## Sr2GaTaO6 (I4/m, #87)
TASK results
calculated difference between the minimum direct gap and the fundamental gap with the TASK functional: 0.00 eV